First-principles data

With rev-vdW-DF2, we obtain for the bond-breaking step RuCl2(CO)3* → RuCl(CO)3* + chlorine adatom on ruthenium (0001) with a preadsorbed CO density of 7.9 nm⁻² (A = 1.02 nm²) a TS Ru···Cl distance (bond cleavage) of 3.24 Å, an imaginary frequency of the transition state (magnitude, rigid slab) of 5 cm^-1, a q_ads(TS), net Bader charge of -0.84 e and a zero-point energy correction to the forward activation energy of -0.01 eV.